PET-MAD-S 1.6 (machine-learned potential) run on Sc4La (space group I4/m) finished: energy of formation = 0.09 eV per atom
r2SCAN run on C3 Hf2 Nb1 (space group P-3m1) finished: density of states within about 0.2 eV of the Fermi level = 0.247 states/eV per atom, Drude plasma energy (mean over directions) = 4.800 eV, Drude plasma energy (in the basal plane) = 4.858 eV, Drude plasma energy (along c) = 4.682 eV, resistivity times mean free path, ρλ (mean over directions) = 14.28 10⁻¹⁶ Ω m², resistivity times mean free path, ρλ (in the basal plane) = 13.98 10⁻¹⁶ Ω m²
SCAN+rVV10 run on Tl2SnZn2Te4 (space group C2/m) finished: calculated smallest direct gap = 0.884 eV
PBEsol run on Cs1 Nb1 O4 Rb2 (space group I-42m) (remark: without LO-TO splitting) finished: top optical phonon = 798 cm⁻¹
PBEsol run on In1 Pt1 Ru2 (space group I4/mmm) (remark: without LO-TO splitting) finished: top optical phonon = 238 cm⁻¹
LDA run on Ge3 Pb1 Si3 Sn1 (space group Pm) finished: volume = 24.4 Å³ per atom
RS-DDH run on Cs1 Ga1 H2 (space group Cmcm) finished: calculated smallest direct gap = 1.806 eV
HSE06 run on Ba1 Ir2 Sb2 (space group I4/mmm) finished: lowest optical phonon at the zone centre (negative if imaginary) = 72.36 cm⁻¹
HSE06 run on Cr1 F6 Mg1 (space group R-3) (remark: without LO-TO splitting) finished: top optical phonon = 679 cm⁻¹
EAM (force field) run on Ag1 Al7 (space group Fm-3m) finished: shear modulus (Hill average) = 26.65 GPa, Young's modulus (Hill average) = 72.63 GPa, elastic constant C11 = 116.6 GPa, elastic constant C12 = 73.93 GPa, elastic constant C44 = 30.92 GPa, Poisson's ratio (Hill average) = 0.363
PBEsol run on As4 B4 In1 N1 (space group R3m) finished: elastic constant C33 = 315.4 GPa, elastic constant C44 = 75.50 GPa, Poisson's ratio (Hill average) = 0.204, longitudinal speed of sound in a polycrystal = 6.859 km/s, transverse speed of sound in a polycrystal = 4.181 km/s, elastic Debye temperature = 570.0 K
PBEsol run on ordered ScZn0.75Cd0.25Sn (space group Imm2) finished: mean distance from Cd to its 3 nearest neighbours = 2.731 Å
PBEsol run on Sc3 Si1 (space group Pm-3m), lattice parameters set to Sc3Ga values finished: density of states within about 0.2 eV of the Fermi level = 1.670 states/eV per atom, mean Fermi velocity = 2.177 10⁵ m/s, Drude plasma energy (mean over directions) = 3.969 eV, resistivity times mean free path, ρλ (mean over directions) = 9.150 10⁻¹⁶ Ω m²
PBEsol+D3(BJ) run on ordered Cs1.5Rb0.5AuP (space group Pm) finished: mean electron mass = 0.29 electron masses
r2SCAN+SOC run on Ba1 F6 W1 (space group R-3m) (remark: doubtful: a missing or small moment may come from starting with too little spin, or none) finished: energy of formation = -3.14 eV per atom
CHGNet 0.3.0 (machine-learned potential) run on Se1 Ti2 (space group P63/mmc) (remark: without LO-TO splitting) finished: top optical phonon = 261 cm⁻¹
MACE-MPA-0 (machine-learned potential) run on Al2 B1 Ga2 N5 (space group Imm2) finished: bulk modulus = 203 GPa
r2SCAN run on Al1 Ru4 Sn3 (space group Im-3m) finished: energy of formation = -0.23 eV per atom
rev-vdW-DF2 run on As4 Ca1 W1 Zn2 (space group I-42m) finished: density of states within about 0.2 eV of the Fermi level = 0.107 states/eV per atom
PET-OMAD-S (machine-learned potential) run on Bi2 Pt1 (space group Fm-3m) finished: shear modulus (Hill average) = 18.18 GPa, Young's modulus (Hill average) = 50.93 GPa, elastic constant C11 = 131.0 GPa, elastic constant C12 = 62.75 GPa, elastic constant C44 = 11.59 GPa, Poisson's ratio (Hill average) = 0.401
PBEsol run on Ga2 Ni2 Sn1 (space group P-3m1) finished: lowest optical phonon at the zone centre (negative if imaginary) = 95.45 cm⁻¹, resistivity from phonons at 300 K (in the basal plane) = 12.03 μΩ cm, resistivity from phonons at 300 K (along c) = 16.84 μΩ cm, electron-phonon coupling constant λ = 0.273, electrons' mean free path at 300 K = 11.62 nm
r2SCAN run on Zr2N (space group I41/amd), +4.5% biaxial strain in the (001) plane, other dimensions held (remark: without LO-TO splitting) finished: top optical phonon = 496 cm⁻¹
PBEsol run on Si1 Zn2 (space group R-3m) finished: resistivity times mean free path, ρλ (along c) = 16.29 10⁻¹⁶ Ω m²
r2SCAN run on Co1 Ni3 Sn1 Y1 (space group P2/m) finished: calculated band gap = 0.00 eV